Relaxed structures from a DFT study of the Ga vacancy at the Ga core of the perfect 60° dislocation in GaAs (F-43m)

They can include metastable forms and reference structures, such as a clean host or a free molecule. Learned potentials proposed many of the starting structures, and made any amorphous part.

The defect in the dipole's cell (As288Ga287, charge +1), relaxed in r2SCAN:
575
Lattice="18.9511 -19.7375 -0.8986 22.6495 19.7375 0.508 0 0 16.0337" pbc="T T T"
As 24.866 -0.405 -0.202
Ga 27.131 0.482 -0.141
As 23.024 -3.693 0.009
Ga 18.335 -2.879 -0.008
Ga 25.335 -2.841 0.02
Ga 23.189 -6.158 0.138
As 16.093 -3.755 0.082
As 20.638 -16.861 0.209
Ga 23.02 -16.025 0.206
As 23.186 -13.556 0.235
As 25.605 -10.269 0.23
Ga 20.93 -9.447 0.22
As 20.878 -6.983 0.159
As 27.955 -6.911 0.205
Ga 16.263 -6.198 0.219
As 30.315 -3.434 0.199
Ga 16.117 -16.035 0.268
As 16.271 -13.581 0.326
Ga 25.551 -12.762 0.251
Ga 18.578 -12.739 0.264
As 18.623 -10.282 0.265
Ga 27.951 -9.433 0.271
Ga 30.292 -5.986 0.276
Ga 14.055 -9.495 0.382
As 14.003 -7.069 0.386
Ga 11.641 -3.02 0.411
As 11.133 -0.646 0.382
As 11.766 -10.315 0.509
Ga 32.824 -2.792 0.496
Ga 9.47 -6.374 0.619
As 7.157 -7.055 0.724
As 9.466 -3.99 0.745
As 40.415 -0.44 0.664
As 33.45 -0.344 0.685
Ga 35.905 0.448 0.69
As 36.447 2.871 0.837
Ga 5.164 -2.86 0.875
Ga 32.032 3.891 0.941
Ga 1.189 0.439 1.047
Ga 34.414 7.01 0.952
As 5.702 -0.443 1.072
Ga 8.128 0.33 1.065
As 8.817 2.742 1.138
As 29.916 2.76 1.137
As 32.094 6.298 1.056
Ga 27.566 7.064 1.248
Ga 29.809 10.272 1.163
Ga 11.354 3.451 1.267
As 11.311 6.002 1.251
Ga 13.648 6.921 1.328
As 13.653 9.443 1.275
As 27.517 9.488 1.261
Ga 15.998 10.266 1.349
Ga 25.326 13.581 1.338
Ga 25.47 3.728 1.415
As 18.402 6.148 1.41
As 25.311 6.18 1.355
Ga 20.709 6.976 1.405
As 20.665 9.439 1.376
Ga 22.969 10.275 1.351
As 23.022 12.734 1.379
As 16.059 12.755 1.352
Ga 18.417 13.55 1.396
As 25.498 16.036 1.419
As 14.444 -0.543 1.547
As 16.251 2.833 1.465
As 23.22 2.86 1.514
Ga 18.556 3.682 1.497
As 18.612 16.017 1.458
Ga 20.986 16.859 1.465
Ga 16.676 0.386 1.67
Ga 23.636 0.418 1.745
As 21.369 -0.434 1.756
As 28.617 -0.105 1.795
As 19.519 -3.71 2.019
Ga 21.801 -2.875 1.982
As 26.636 -3.591 2.057
Ga 14.927 -2.928 2.068
Ga 28.969 -2.588 2.106
Ga 19.532 -16.021 2.22
Ga 22.041 -12.727 2.239
As 22.098 -10.257 2.227
Ga 24.431 -9.436 2.223
As 17.419 -7.01 2.224
As 24.404 -6.95 2.158
Ga 19.701 -6.166 2.154
Ga 26.736 -6.09 2.183
As 17.193 -16.884 2.259
As 19.709 -13.561 2.262
Ga 15.178 -12.726 2.341
As 29.115 -10.316 2.293
Ga 17.481 -9.457 2.272
As 31.47 -6.889 2.307
As 15.194 -10.294 2.373
Ga 12.865 -6.271 2.407
As 12.743 -3.858 2.395
Ga 10.629 -9.535 2.535
Ga 33.847 -6.132 2.452
As 34.001 -3.644 2.503
As 10.607 -7.134 2.595
Ga 36.436 -2.872 2.567
As 36.951 -0.436 2.688
Ga 39.342 0.42 2.676
Ga 32.97 0.799 2.746
Ga 6.069 -6.213 2.752
Ga 8.456 -3.096 2.79
As 6.154 -3.78 2.854
Ga 35.457 3.805 2.857
As 35.529 6.221 2.943
As 2.264 -0.418 3.045
As 33.122 3.166 2.97
As 9.044 -0.729 3.092
Ga 4.642 0.435 3.074
As 5.199 2.863 3.106
Ga 7.648 3.621 3.136
Ga 28.816 3.786 3.059
Ga 30.974 7.086 3.077
As 30.955 9.494 3.141
As 7.756 6.114 3.161
As 28.719 6.225 3.204
Ga 10.136 6.892 3.234
As 12.665 2.705 3.31
As 24.107 9.451 3.347
Ga 12.484 10.318 3.259
Ga 26.389 10.298 3.279
As 26.421 12.736 3.327
Ga 13.145 0.236 3.43
As 26.606 2.906 3.431
Ga 14.986 3.635 3.426
As 14.875 6.12 3.356
As 21.879 6.155 3.415
Ga 17.203 6.962 3.4
Ga 24.161 6.999 3.36
As 17.175 9.439 3.362
Ga 19.504 10.257 3.38
As 19.567 12.724 3.397
Ga 21.895 13.559 3.393
Ga 24.426 16.885 3.438
As 19.767 2.856 3.527
Ga 22.046 3.698 3.498
As 22.091 16.019 3.459
Ga 27.137 0.48 3.623
As 17.899 -0.443 3.722
Ga 20.164 0.411 3.719
As 24.874 -0.412 3.772
As 23.022 -3.694 4.016
Ga 18.336 -2.876 4.002
Ga 25.336 -2.849 4.013
Ga 23.188 -6.16 4.145
As 16.095 -3.752 4.09
As 20.638 -16.861 4.217
Ga 23.02 -16.024 4.213
As 23.186 -13.556 4.243
As 25.606 -10.269 4.237
Ga 20.929 -9.447 4.227
As 20.877 -6.983 4.166
As 27.957 -6.91 4.211
Ga 16.265 -6.193 4.228
As 30.321 -3.43 4.182
Ga 16.113 -16.034 4.271
As 16.268 -13.58 4.333
Ga 25.551 -12.762 4.258
Ga 18.576 -12.739 4.271
As 18.622 -10.281 4.272
Ga 27.952 -9.432 4.276
Ga 30.296 -5.983 4.277
Ga 14.063 -9.482 4.393
As 14.008 -7.06 4.395
Ga 11.64 -3.021 4.419
As 11.134 -0.647 4.39
As 11.778 -10.291 4.52
Ga 32.826 -2.781 4.492
Ga 9.469 -6.376 4.626
As 7.157 -7.06 4.729
As 40.417 -0.44 4.669
Ga 35.912 0.451 4.71
As 9.466 -3.992 4.752
As 33.45 -0.343 4.775
As 36.441 2.872 4.844
Ga 5.165 -2.86 4.883
Ga 34.433 7.041 4.974
As 5.703 -0.443 5.08
Ga 8.129 0.331 5.074
Ga 1.19 0.439 5.053
As 8.817 2.743 5.146
As 29.875 3.096 5.148
Ga 32.098 3.968 5.064
As 32.12 6.356 5.067
Ga 27.572 7.034 5.222
Ga 29.808 10.267 5.167
Ga 11.354 3.452 5.275
As 11.311 6.003 5.259
Ga 13.648 6.922 5.336
As 13.653 9.443 5.284
As 27.523 9.466 5.254
Ga 25.326 13.583 5.347
Ga 25.458 3.736 5.418
As 18.402 6.149 5.418
As 25.311 6.181 5.362
Ga 20.709 6.977 5.414
As 20.665 9.439 5.385
Ga 15.998 10.266 5.357
Ga 22.969 10.275 5.358
As 23.023 12.733 5.387
As 16.058 12.755 5.362
Ga 18.417 13.55 5.403
As 25.499 16.037 5.427
As 16.252 2.834 5.474
As 23.217 2.86 5.519
Ga 18.556 3.684 5.505
As 18.612 16.017 5.463
Ga 20.987 16.859 5.471
As 14.444 -0.541 5.556
Ga 16.676 0.388 5.679
Ga 23.651 0.423 5.73
As 21.382 -0.434 5.756
As 28.268 -0.364 5.779
As 19.52 -3.71 6.027
Ga 21.802 -2.875 5.991
As 26.61 -3.651 6.067
Ga 14.929 -2.925 6.076
Ga 28.959 -2.758 6.133
Ga 30.243 0.91 6.104
Ga 19.527 -16.023 6.226
Ga 22.036 -12.732 6.247
As 22.091 -10.266 6.235
Ga 24.422 -9.448 6.231
As 17.42 -7.009 6.232
As 24.389 -6.972 6.166
Ga 19.701 -6.166 6.163
Ga 26.717 -6.128 6.192
As 17.188 -16.884 6.264
As 19.704 -13.564 6.269
As 29.114 -10.315 6.3
Ga 17.482 -9.457 6.282
As 31.471 -6.887 6.313
Ga 15.177 -12.727 6.353
As 15.197 -10.293 6.382
Ga 12.867 -6.265 6.417
As 12.745 -3.853 6.403
Ga 10.633 -9.523 6.547
Ga 33.847 -6.127 6.46
As 34 -3.639 6.506
As 10.61 -7.124 6.604
Ga 36.435 -2.874 6.571
As 36.959 -0.44 6.697
Ga 39.343 0.42 6.68
Ga 6.07 -6.214 6.758
Ga 8.457 -3.096 6.797
Ga 32.535 0.747 6.836
As 6.156 -3.781 6.862
Ga 35.459 3.794 6.877
As 33.172 3.088 7.006
As 35.535 6.214 6.954
As 9.045 -0.728 7.101
As 2.263 -0.418 7.052
Ga 4.642 0.435 7.081
As 5.198 2.863 7.114
Ga 7.648 3.622 7.144
Ga 30.987 7.113 7.099
Ga 28.757 3.898 7.173
As 7.755 6.114 7.169
As 28.711 6.305 7.233
Ga 10.135 6.893 7.241
As 30.959 9.514 7.153
As 12.666 2.706 7.319
Ga 12.484 10.32 7.266
Ga 26.395 10.288 7.276
As 26.424 12.729 7.33
Ga 13.146 0.238 7.439
As 26.594 2.906 7.439
Ga 14.988 3.636 7.435
As 14.875 6.121 7.365
As 21.881 6.156 7.423
Ga 17.204 6.963 7.408
Ga 24.162 7 7.37
As 17.176 9.44 7.37
As 24.109 9.451 7.354
Ga 19.505 10.259 7.389
As 19.567 12.726 7.405
Ga 21.895 13.56 7.4
Ga 24.426 16.885 7.446
As 19.768 2.856 7.535
Ga 22.046 3.7 7.508
As 22.091 16.02 7.466
As 17.905 -0.443 7.727
Ga 20.172 0.411 7.721
Ga 27.05 0.488 7.736
As 24.825 -0.433 7.794
As 23.017 -3.706 8.026
Ga 18.337 -2.876 8.01
Ga 25.327 -2.869 8.027
As 16.097 -3.75 8.098
As 20.636 -16.862 8.223
Ga 23.018 -16.026 8.22
As 25.604 -10.273 8.245
Ga 20.926 -9.45 8.237
As 20.873 -6.989 8.176
As 27.956 -6.919 8.221
Ga 16.267 -6.191 8.236
Ga 23.182 -6.169 8.154
As 30.334 -3.439 8.209
Ga 16.117 -16.036 8.284
As 16.272 -13.582 8.343
As 23.184 -13.558 8.251
Ga 25.55 -12.764 8.267
Ga 18.576 -12.74 8.281
As 18.621 -10.284 8.282
Ga 27.951 -9.437 8.286
Ga 30.299 -5.993 8.29
Ga 14.066 -9.48 8.401
As 14.01 -7.058 8.403
Ga 11.642 -3.017 8.428
As 11.134 -0.644 8.4
As 11.782 -10.289 8.528
Ga 32.865 -2.75 8.51
Ga 9.47 -6.37 8.635
As 7.158 -7.052 8.74
As 40.416 -0.439 8.677
Ga 35.906 0.441 8.714
As 9.468 -3.988 8.762
As 33.505 -0.329 8.757
Ga 5.165 -2.86 8.891
As 36.457 2.864 8.856
Ga 32.126 3.972 9.037
Ga 34.437 7.043 8.98
As 5.702 -0.443 9.088
Ga 8.128 0.331 9.082
Ga 1.188 0.439 9.061
As 32.124 6.359 9.08
As 8.816 2.743 9.154
As 29.892 3.113 9.171
Ga 29.809 10.277 9.18
Ga 11.354 3.452 9.283
As 11.31 6.003 9.267
Ga 13.648 6.922 9.345
Ga 27.558 7.071 9.256
As 13.653 9.443 9.292
As 27.518 9.491 9.273
Ga 25.452 3.734 9.44
As 18.404 6.15 9.427
As 25.31 6.181 9.372
Ga 20.71 6.978 9.422
As 20.666 9.44 9.393
Ga 15.997 10.268 9.365
Ga 22.971 10.276 9.366
As 23.023 12.734 9.395
As 16.059 12.756 9.368
Ga 18.418 13.552 9.411
Ga 25.329 13.578 9.352
As 25.499 16.034 9.434
As 16.254 2.835 9.483
As 23.213 2.857 9.53
Ga 18.559 3.684 9.514
As 18.612 16.018 9.47
Ga 20.986 16.86 9.479
As 14.448 -0.539 9.563
Ga 16.683 0.388 9.686
As 21.368 -0.439 9.771
As 28.27 -0.357 9.806
Ga 23.628 0.419 9.758
As 19.519 -3.714 10.037
Ga 21.799 -2.88 10.001
As 26.604 -3.655 10.079
Ga 14.931 -2.924 10.084
Ga 28.95 -2.766 10.141
Ga 30.265 0.903 10.082
Ga 19.531 -16.023 10.236
As 22.091 -10.267 10.244
Ga 24.422 -9.45 10.239
As 17.419 -7.011 10.241
As 24.388 -6.975 10.175
Ga 19.699 -6.169 10.172
Ga 26.716 -6.133 10.201
As 17.196 -16.886 10.273
As 19.706 -13.564 10.278
Ga 22.036 -12.733 10.256
As 29.114 -10.318 10.31
Ga 17.482 -9.458 10.29
As 31.472 -6.89 10.325
Ga 15.177 -12.729 10.361
As 15.197 -10.295 10.39
Ga 12.869 -6.264 10.424
As 12.746 -3.851 10.412
Ga 33.849 -6.128 10.469
As 34.011 -3.644 10.52
Ga 10.635 -9.522 10.554
As 10.612 -7.123 10.612
Ga 36.443 -2.869 10.583
As 36.968 -0.438 10.702
Ga 39.345 0.418 10.692
Ga 6.069 -6.212 10.769
Ga 8.456 -3.095 10.807
Ga 32.565 0.724 10.799
As 6.154 -3.779 10.872
Ga 35.455 3.788 10.878
As 33.167 3.08 10.999
As 35.537 6.21 10.96
As 9.043 -0.728 11.11
As 2.26 -0.418 11.061
Ga 4.64 0.434 11.09
As 5.196 2.862 11.122
Ga 30.989 7.114 11.11
Ga 7.646 3.621 11.153
Ga 28.761 3.9 11.206
As 7.755 6.112 11.178
As 28.711 6.309 11.244
As 30.961 9.515 11.162
As 12.665 2.706 11.327
Ga 10.135 6.891 11.251
Ga 12.484 10.318 11.276
Ga 26.39 10.297 11.296
As 26.422 12.736 11.344
Ga 13.147 0.238 11.446
Ga 14.987 3.636 11.442
As 14.875 6.121 11.373
As 21.88 6.155 11.432
Ga 17.204 6.963 11.416
Ga 24.16 7 11.38
As 17.175 9.441 11.378
As 24.108 9.451 11.364
Ga 19.505 10.26 11.397
As 19.566 12.727 11.414
Ga 21.895 13.561 11.409
As 19.771 2.856 11.545
As 26.597 2.909 11.454
Ga 22.05 3.699 11.523
As 22.089 16.021 11.475
Ga 24.425 16.884 11.453
As 17.904 -0.442 11.74
Ga 20.171 0.411 11.739
As 24.829 -0.43 11.807
Ga 27.055 0.495 11.773
As 23.017 -3.704 12.035
Ga 18.338 -2.876 12.018
Ga 25.327 -2.866 12.043
As 16.097 -3.751 12.107
As 20.637 -16.862 12.235
Ga 23.018 -16.026 12.231
Ga 20.926 -9.451 12.245
As 20.874 -6.989 12.184
As 27.956 -6.917 12.231
Ga 16.268 -6.191 12.244
Ga 23.182 -6.168 12.163
As 30.334 -3.436 12.215
Ga 16.118 -16.037 12.288
As 23.185 -13.559 12.26
Ga 25.55 -12.764 12.276
Ga 18.576 -12.741 12.289
As 18.621 -10.284 12.29
As 25.604 -10.273 12.254
Ga 27.951 -9.436 12.295
Ga 30.298 -5.991 12.298
As 16.271 -13.583 12.351
Ga 14.067 -9.48 12.408
As 14.01 -7.058 12.412
Ga 11.641 -3.018 12.436
As 11.134 -0.644 12.405
As 11.782 -10.29 12.535
Ga 32.866 -2.748 12.514
Ga 9.471 -6.372 12.644
As 7.158 -7.054 12.749
As 40.415 -0.439 12.69
Ga 35.901 0.438 12.713
As 9.467 -3.989 12.77
As 33.501 -0.329 12.754
Ga 5.163 -2.86 12.9
As 36.459 2.86 12.858
Ga 32.121 3.962 13.027
Ga 34.436 7.042 12.982
As 5.701 -0.442 13.097
Ga 8.127 0.331 13.091
Ga 1.188 0.438 13.072
As 32.126 6.353 13.088
As 8.816 2.743 13.163
As 29.878 3.147 13.212
Ga 29.809 10.274 13.189
Ga 11.353 3.452 13.292
As 11.31 6.003 13.276
Ga 27.56 7.059 13.274
As 13.652 9.443 13.301
As 27.519 9.485 13.285
As 18.403 6.149 13.435
As 25.309 6.181 13.381
Ga 13.647 6.922 13.353
Ga 20.71 6.977 13.432
As 20.665 9.44 13.401
Ga 15.997 10.267 13.374
Ga 22.969 10.276 13.375
As 23.022 12.734 13.404
As 16.059 12.756 13.379
Ga 18.418 13.552 13.421
Ga 25.326 13.583 13.364
As 25.497 16.037 13.444
As 16.252 2.833 13.491
As 23.224 2.859 13.543
Ga 18.557 3.683 13.522
Ga 25.47 3.735 13.468
As 18.612 16.018 13.484
Ga 20.986 16.86 13.49
As 14.444 -0.541 13.572
Ga 16.677 0.387 13.695
As 21.382 -0.433 13.786
As 28.259 -0.342 13.844
Ga 23.652 0.424 13.784
As 19.521 -3.71 14.045
Ga 21.802 -2.874 14.01
As 26.61 -3.644 14.091
Ga 14.929 -2.926 14.092
Ga 28.957 -2.745 14.145
Ga 30.232 0.943 14.132
Ga 19.53 -16.023 14.246
Ga 24.423 -9.447 14.248
As 17.42 -7.01 14.25
As 24.39 -6.97 14.184
Ga 19.702 -6.166 14.18
Ga 26.718 -6.123 14.209
As 17.191 -16.884 14.284
As 19.706 -13.564 14.287
Ga 22.037 -12.732 14.264
As 22.092 -10.265 14.252
As 29.114 -10.315 14.32
Ga 17.483 -9.457 14.299
As 31.47 -6.886 14.336
Ga 15.179 -12.727 14.368
As 15.197 -10.294 14.398
Ga 12.868 -6.267 14.432
As 12.744 -3.854 14.421
Ga 33.847 -6.128 14.478
As 34.002 -3.64 14.531
Ga 10.635 -9.526 14.561
As 10.61 -7.127 14.622
Ga 36.436 -2.872 14.595
As 36.955 -0.438 14.711
Ga 39.341 0.42 14.704
Ga 6.069 -6.213 14.777
Ga 8.456 -3.097 14.815
Ga 32.54 0.745 14.766
As 6.154 -3.78 14.88
Ga 35.466 3.794 14.876
As 33.182 3.078 14.988
As 35.536 6.211 14.965
As 9.043 -0.73 15.117
As 2.262 -0.418 15.071
Ga 4.641 0.435 15.1
As 5.198 2.863 15.132
Ga 30.985 7.108 15.116
Ga 7.648 3.621 15.162
As 7.755 6.114 15.187
As 30.96 9.512 15.171
As 12.664 2.705 15.335
Ga 28.83 3.887 15.333
As 28.71 6.304 15.263
Ga 10.135 6.892 15.26
Ga 12.484 10.32 15.285
Ga 26.39 10.295 15.304
As 14.875 6.12 15.381
As 21.881 6.154 15.441
Ga 17.203 6.962 15.425
Ga 24.162 7 15.39
As 17.175 9.439 15.387
As 24.107 9.451 15.373
Ga 19.504 10.258 15.406
As 19.566 12.726 15.423
As 26.421 12.735 15.352
Ga 21.894 13.56 15.418
Ga 13.145 0.236 15.456
As 26.628 2.899 15.463
Ga 14.986 3.635 15.451
Ga 22.048 3.696 15.529
As 22.09 16.02 15.484
Ga 24.425 16.885 15.463
As 19.767 2.856 15.552
As 17.9 -0.445 15.747
Ga 20.166 0.41 15.743
